Calculated properties

r²SCAN gives V_O with added H near the a-HfO2/a-InGaZn4O7 interface (1.8 Å from interface 1 on the amorphous HfO2 side) (remark: one site in one model; the defect moves or rebonds away from this site; a lower structure may be missing; the passivant doesn't stay bonded at the defect; not checked against measurements) a binding energy (positive if bound) relative to interstitial H 4.7 Å into the amorphous HfO2 (Fermi level at the VBM of amorphous InGaZn4O7) of -0.76 eV, a binding energy (positive if bound) relative to interstitial H 4.7 Å into the amorphous HfO2 (Fermi level at mid-gap of amorphous InGaZn4O7) of -0.76 eV and a binding energy (positive if bound) relative to interstitial H 4.7 Å into the amorphous HfO2 (Fermi level at the CBM of amorphous InGaZn4O7) of -0.76 eV.